DFT results

ScSbSTe₂, isolated sheet / DFT (PBE) (remark: doubtful) / electron affinity χ 3.34 eV